First-principles data

Bi2Fe2Al2O9 (Pbam) | r2SCAN+U | m*<sub>DOS</sub> (electrons) 26 m_e | conduction-band effective DOS at room temperature 3.3e+21 cm^-3 | separation between the lowest conduction band and the next one of the same spin 0.00 eV | effective mass of a hole (m*<sub>h</sub>) 3.2 m_e | effective hole mass for density of states calculations 5.3 m_e | valence-band effective DOS at room temperature 3e+20 cm^-3
NiFeGaO4 (Imma) | r2SCAN+U | m*<sub>DOS</sub> (electrons) 7.7 m_e | conduction-band effective DOS at room temperature 5.3e+20 cm^-3 | separation between the lowest conduction band and the next one of the same spin 0.00 eV | energy of the opposite-spin conduction band minimum above the CBM 0.82 eV | effective mass of a hole (m*<sub>h</sub>) 1.7 m_e | effective hole mass for density of states calculations 1.2 m_e
Ba<sub>2</sub>MnZrO<sub>6</sub> (Fm-3m) | r2SCAN+U | m*<sub>DOS</sub> (electrons) 8.2 m_e | conduction-band effective DOS at room temperature 5.9e+20 cm^-3 | separation between the lowest conduction band and the next one of the same spin 0.00 eV | effective mass of a hole (m*<sub>h</sub>) 2.1 m_e | effective hole mass for density of states calculations 6.9 m_e | valence-band effective DOS at room temperature 4.6e+20 cm^-3
YBO<sub>2</sub>Se (Cmc2<sub>1</sub>) | r²SCAN | m*<sub>DOS</sub> (electrons) 2.2 m_e | conduction-band effective DOS at room temperature 8.4e+19 cm^-3 | CB1–CB2 separation 0.00 eV | effective mass of a hole (m*<sub>h</sub>) 0.81 m_e | effective hole mass for density of states calculations 1.9 m_e | valence-band effective DOS at room temperature 6.5e+19 cm^-3